Calculated properties

Formula; Space group; Theory; Result
Sr2PbF8; #8; r2SCAN; ΔEf -3.3 eV per atom
La2ScMg5; #139; r2SCAN; "electric field gradient Vzz at La -10.5 ×10²¹ V/m²; EFG asymmetry (La) 0.00; abs(CQ) for La 52.2 MHz; highest ν_NQR(La) 11.2 MHz; electric field gradient Vzz at Sc -0.31 ×10²¹ V/m²; EFG asymmetry (Sc) 0.00"
VCo2Ni; R-3m; r2SCAN; "ωp 2.64 eV; vF,rms 2.13 ×10⁵ m/s; ρλ 19.1 ×10⁻¹⁶ Ω m²; smallest principal plasma frequency 2.59 eV; highest plasma frequency ωp in any direction 2.66 eV; resistivity scaling figure of merit ρλ for the best axis 18.4 ×10⁻¹⁶ Ω m²"
Cs2HgPo; Fm-3m; r2SCAN shifted to the HSE06 gap with spin–orbit coupling; "refractive index in the long-wavelength limit 2.66; electronic dielectric constant 7.06; index of refraction n for 589 nm light 3.50; direct-transition absorption onset at α = 1 × 10⁴ cm⁻¹ 1.86 eV; computed E_onset − Eg 0.16 eV; direct-transition absorption onset at α = 10 × 10⁴ cm⁻¹ 1.89 eV"
Sr3Ce2UP6; #12; r2SCAN+rVV10; maximum sphere-projected spin moment 1.47 μ_B
Na3ScAl2Se6; #12; r2SCAN; ΔEf -1.4 eV per atom
Ba2SiS4; #14; r2SCAN+rVV10; "b-axis hole effective mass 1.6 mₑ; hole eff. mass (a direction) 1.6 mₑ"
Cs2PuBr4F2; #12; r2SCAN+rVV10; me* 27.00 mₑ
Fr2AgBiBr6; #225; r2SCAN+rVV10 shifted to the HSE06 gap; "refractive index in the long-wavelength limit 2.17; electronic dielectric constant 4.70; index of refraction n for 589 nm light 2.34; direct-transition absorption onset at α = 1 × 10⁴ cm⁻¹ 3.20 eV; computed E_onset − Eg 1.11 eV; direct-transition absorption onset at α = 10 × 10⁴ cm⁻¹ 3.20 eV"
RuPd7; #225; r2SCAN; "G 53.0 GPa; Young's modulus 145 GPa; Poisson's ratio 0.37; crystallographic density Dx 11.8 g/cm3; bulk modulus −V(∂P/∂V) 185 GPa; universal anisotropy 1.9"
Na2CeNiF8; #2; r2SCAN+U; VB1–VB2 splitting in the spin channel of the VBM 0.10 eV
Na2TiSiS5; Cmc21; r2SCAN; atomic volume 21 Å³/atom
K2Pt(CN)6; #162; r2SCAN; "electron DOS mass mde 14 mₑ; effective DOS Nc (T = 300 K) 1.3e+21 per cm³; E_CB2 − E_CB1 0.00 eV; hole mass 6.2 mₑ; hole DOS effective mass 11 mₑ; valence band effective density of states Nv at 300 K 8.7e+20 per cm³"
C4H12Mo5N2O16; #15; r2SCAN+U+rVV10; "convex hull distance ΔE_hull 186 meV per atom; crystallographic density Dx 3.31 g/cm3"
Rb2NpTa3O12; #166; r2SCAN; "number of electrons in occupied 4p states per Rb atom 6.0; occupied Rb 4p band center relative to the valence band maximum -9.24 eV; number of electrons in occupied 6d states per Np atom 1.7; occupied Np 6d band center relative to the valence band maximum -3.74 eV; number of electrons in occupied 5f states per Np atom 3.5; occupied Np 5f band center relative to the valence band maximum -2.44 eV"
CsKZn2Sb2; #164; r2SCAN+rVV10; "in-plane (ab) electron effective mass 0.39 mₑ; electron effective mass along the c axis 0.72 mₑ"